| Crystal | Symmetry | Case | Functional | Remark | Electron affinity [eV] |
|---|---|---|---|---|---|
| SrO2 (strontium dioxide) | C2/c | (010) surface, t_film = 7.6 Å | DFT-HSE06 | - | 1.09 |
| Sr-Cu-Sn compound SrCu2Sn | R-3m | (11-20) surface, t_film = 4.4 Å | DFT-HSE06 | doubtful: this k-mesh is coarse for a metal | 3.23 |